With GGA-PBE, we obtain for ordered AlP<sub>0.75</sub>As<sub>0.25</sub> in Cm (+1.2% (001) biaxial strain) a longest P bond length in the first coordination shell of 2.411 angstrom and a (001) out-of-plane strain of -0.934 %.

Calculations on Sc3RuIr2P3 in Amm2 (+1% biaxial strain in the (010) plane) with GGA-PBEsol yield a longest P bond length in the first coordination shell of 2.724 angstrom and a (010) out-of-plane strain of -0.680 %.

With r²SCAN, we obtain for InGaAl2P4 in Pm (+1.5% uniaxial strain along [010]) a longest P bond length in the first coordination shell of 2.554 angstrom and a ⟨ε<sub>⊥</sub>⟩ of -0.357 %.

Calculations on TaNbAsP in Imm2 (-1.5% (010) biaxial strain) with GGA-PBEsol yield a longest P bond length in the first coordination shell of 2.539 angstrom and a (010) out-of-plane strain of 1.481 %.

Calculations on Mg<sub>2</sub>Zn<sub>2</sub>Si<sub>4</sub>P<sub>3</sub>N<sub>5</sub> in P1 (uniaxial strain ε = -2% along [100]) with GGA-PBE yield a longest P bond length in the first coordination shell of 2.424 angstrom and a ⟨ε<sub>⊥</sub>⟩ of 0.591 %.

With r²SCAN, we obtain for In<sub>4</sub>Al<sub>2</sub>P<sub>3</sub>Sb<sub>3</sub> in Cm (uniaxial strain ε = +3.6% along [100]) a longest P bond length in the first coordination shell of 2.609 angstrom and a ⟨ε<sub>⊥</sub>⟩ of -0.948 %.

Calculations on Au4PbGeP4 in Amm2 (+2.25% biaxial strain in the (010) plane) with GGA-PBE yield a longest P bond length in the first coordination shell of 2.415 angstrom and a (010) out-of-plane strain of -1.454 %.

With GGA-PBEsol, we obtain for ZrP2 in Pnma a longest P bond length in the first coordination shell of 2.788 angstrom.

With GGA-PBE, we obtain for Ag3PO4 in C2/c (-2% biaxial strain in the (010) plane) a longest P bond length in the first coordination shell of 1.565 angstrom and a (010) out-of-plane strain of 2.667 %.

Calculations on ordered Ta<sub>0.25</sub>Nb<sub>0.75</sub>P in C2 (uniaxial strain ε = -2% along [100]) with GGA-PBEsol yield a longest P bond length in the first coordination shell of 2.531 angstrom and a ⟨ε<sub>⊥</sub>⟩ of 0.514 %.

With GGA-PBEsol, we obtain for ordered Ta<sub>0.5</sub>Nb<sub>0.5</sub>P in Pmm2 (-1% (001) biaxial strain) a longest P bond length in the first coordination shell of 2.511 angstrom and a (001) out-of-plane strain of 0.974 %.

Calculations on ordered In<sub>0.2</sub>Ga<sub>0.8</sub>P in Imm2 with GGA-PBE yield a longest P bond length in the first coordination shell of 2.559 angstrom.

With rev-vdW-DF2, we obtain for PbGePBr in Pmn2<sub>1</sub> a longest P bond length in the first coordination shell of 2.449 angstrom.

With GGA-PBEsol, we obtain for ordered Ga<sub>0.75</sub>Al<sub>0.25</sub>P in Amm2 a longest P bond length in the first coordination shell of 2.361 angstrom.

With GGA-PBEsol, we obtain for Pt<sub>10</sub>GaAlP<sub>2</sub> in Pmmm (uniaxial strain ε = -1.5% along [100]) a longest P bond length in the first coordination shell of 2.448 angstrom and a ⟨ε<sub>⊥</sub>⟩ of 0.624 %.

With GGA-PBEsol, we obtain for ordered NbAs<sub>0.25</sub>P<sub>0.75</sub> in C2 (+1.5% (010) biaxial strain) a longest P bond length in the first coordination shell of 2.578 angstrom and a (010) out-of-plane strain of -1.334 %.

Calculations on TaNb<sub>2</sub>P<sub>3</sub> in Fdd2 (-0.75% (001) biaxial strain) with GGA-PBEsol yield a longest P bond length in the first coordination shell of 2.513 angstrom and a (001) out-of-plane strain of 0.745 %.

With GGA-PBE, we obtain for ordered AlP<sub>0.875</sub>As<sub>0.125</sub> in Pmm2 (uniaxial strain ε = -1% along [010]) a longest P bond length in the first coordination shell of 2.394 angstrom and a ⟨ε<sub>⊥</sub>⟩ of 0.247 %.

With GGA-PBEsol, we obtain for PbSnPF in Amm2 a longest P bond length in the first coordination shell of 2.810 angstrom.

Calculations on In<sub>2</sub>Ga<sub>2</sub>PSbAs<sub>2</sub> in C2 (uniaxial strain ε = +0.5% along [010]) with GGA-PBE yield a longest P bond length in the first coordination shell of 2.592 angstrom and a ⟨ε<sub>⊥</sub>⟩ of -0.160 %.

Calculations on CdP<sub>4</sub> (cadmium tetraphosphide) in P2<sub>1</sub>/c (uniaxial strain ε = +0.75% along [001]) with GGA-PBEsol yield a longest P bond length in the first coordination shell of 2.273 angstrom and a ⟨ε<sub>⊥</sub>⟩ of -0.218 %.

With rev-vdW-DF2, we obtain for MnPS3 in C2/m (-0.8% biaxial strain in the (001) plane) a longest P bond length in the first coordination shell of 2.214 angstrom and a (001) out-of-plane strain of 0.325 %.

With GGA-PBEsol, we obtain for KH<sub>2</sub>PO<sub>3</sub>S in Cm (-0.5% (010) biaxial strain) a longest P bond length in the first coordination shell of 1.582 angstrom and a (010) out-of-plane strain of 0.301 %.

With GGA-PBEsol, we obtain for In<sub>2</sub>Ga<sub>2</sub>PAs<sub>3</sub> in Pm (-3.6% (001) biaxial strain) a longest P bond length in the first coordination shell of 2.541 angstrom and a (001) out-of-plane strain of 2.639 %.

With LDA, we obtain for Al<sub>3</sub>P<sub>2</sub>As in Imm2 (+1.6% (001) biaxial strain) a longest P bond length in the first coordination shell of 2.379 angstrom and a (001) out-of-plane strain of -1.694 %.

With GGA-PBE, we obtain for GaAl2N2P in P21 (+1% uniaxial strain along [100]) a longest P bond length in the first coordination shell of 2.367 angstrom and a ⟨ε<sub>⊥</sub>⟩ of -0.262 %.

With GGA-PBEsol, we obtain for CdAuP<sub>3</sub> in C2/m (-1% (010) biaxial strain) a longest P bond length in the first coordination shell of 2.619 angstrom and a (010) out-of-plane strain of 0.732 %.

Calculations on AlGa2P3O12 in C2 (+1% uniaxial strain along [010]) with GGA-PBE yield a longest P bond length in the first coordination shell of 1.548 angstrom and a ⟨ε<sub>⊥</sub>⟩ of -0.185 %.

With GGA-PBE, we obtain for Ge<sub>3</sub>N<sub>2</sub>P<sub>2</sub> in Pm (-2% (001) biaxial strain) a longest P bond length in the first coordination shell of 2.585 angstrom and a (001) out-of-plane strain of 2.479 %.

Calculations on Al<sub>3</sub>PAs<sub>2</sub> in Imm2 (uniaxial strain ε = -1.5% along [010]) with GGA-PBEsol yield a longest P bond length in the first coordination shell of 2.389 angstrom and a ⟨ε<sub>⊥</sub>⟩ of 0.387 %.

With GGA-PBE, we obtain for ordered GaP<sub>0.75</sub>Sb<sub>0.25</sub> in Amm2 a longest P bond length in the first coordination shell of 2.479 angstrom.

With GGA-PBEsol, we obtain for ordered GaAs<sub>0.5</sub>P<sub>0.5</sub> in Cm (uniaxial strain ε = -2% along [001]) a longest P bond length in the first coordination shell of 2.358 angstrom and a ⟨ε<sub>⊥</sub>⟩ of 0.352 %.